PBEsol run on HfO8Si2Zr (I-4m2), +3% equibiaxial strain in (001) finished: out-of-plane strain ε_⊥ for the (001) orientation = -1.653 %
LDA run on AlGaIn2O6 (P-6m2) finished: electron effective mass = 0.24 mₑ